Simulation summary

[HSE06 with spin–orbit coupling] calcium pyrotantalate (C2/m, #12), p-type carriers: maximum PF/τ at 300 K = 14 ×10¹⁰ W/(m K² s), maximum PF/τ at 600 K = 22 ×10¹⁰ W/(m K² s), maximum PF/τ at 900 K = 24 ×10¹⁰ W/(m K² s)
[HSE06 with spin–orbit coupling] Sr4BiSbO (I4mm, #107), free carriers (electrons): maximum PF/τ at 300 K = 3.1 ×10¹⁰ W/(m K² s), maximum PF/τ at 600 K = 12 ×10¹⁰ W/(m K² s), maximum PF/τ at 900 K = 25 ×10¹⁰ W/(m K² s)
[HSE06 with spin–orbit coupling] BaLu2O4 (Fd-3m, #227), p-type carriers: maximum PF/τ at 300 K = 30 ×10¹⁰ W/(m K² s), maximum PF/τ at 600 K = 49 ×10¹⁰ W/(m K² s), maximum PF/τ at 900 K = 52 ×10¹⁰ W/(m K² s)
[HSE06 with spin–orbit coupling] LaSF (P4/nmm), holes: highest power factor normalised by the relaxation time at 300 K with a Seebeck coefficient of magnitude no less than 100 microvolts per K = 11 ×10¹⁰ W/(m K² s)